First-principles data

Q: What does r2SCAN+rVV10 give for CaY2Po4 [P2/m]?
A: The DOS effective mass md* of the conduction band is 0.57 m_0, the effective density of states in the conduction band at 300 K is 1.1e+19 cm^-3, the energy separation to the next conduction band is 0.07 eV, the effective hole mass is 0.39 m_0, the m*_DOS,h is 0.48 m_0 and the effective density of states at the valence band edge at 300 K is 8.4e+18 cm^-3.